α-quartz SiO<sub>2</sub> [P3<sub>2</sub>21, trigonal], complex formed by a Sn-for-Si substitution and a Cu interstitial defect, charge +2, spin 1/2, about C1 symmetry, nucleus: Cu with 4 O at 1.87 to 2.22 Å, part of the defect and with the most spin by DD-PBE0 on HSE06 geometries (remark: not checked against measurements) => e²Qq/h for ⁶³Cu -89.5 MHz